Calculations on ordered In0.5Al0.5Se (C2/c, No. 15) with vdW-DF-C09 (remark: doubtful) yield an atomic volume of 25.1 Å3/atom.

Calculations on stannite-type Cu2ZnGeTe4 with N12 yield a formation energy per atom of -0.16 eV/atom.

Calculations on CoNi12Au3 (P4/mmm) (on the lattice of CoNi12Cu3) with DFT-r2SCAN yield a DOS near E_F (about ±0.4 eV) of 1.085 states/eV per atom, a spin polarization P close to the Fermi level of -72.40 %, a VRH shear modulus G of 118.7 GPa, a modulus of elasticity (Hill average) of 318.7 GPa, an elastic stiffness coefficient c11 of 429.8 GPa and an elastic stiffness coefficient c12 of 290.3 GPa.

With HSE06+D3(BJ), we obtain for alpha-tetrathiafulvalene (C6H4S4) (P21/c) (at 1 GPa) (remark: doubtful) an electron effective mass m* of 1.20 m_0.